Computed values

Task: estimate the HSE06 result for a (10-10)-oriented slab of ZnMo₂ (thickness ≈ 12 Å, indexed as {211} in the underlying cubic cell, Nb substituted for the outermost Mo).
Answer: electronic DOS in a window of about ±0.2 eV centered on the Fermi energy 0.415 states/eV per atom, spin polarization near the Fermi level 23.13 % and maximum local spin moment 0.218 μB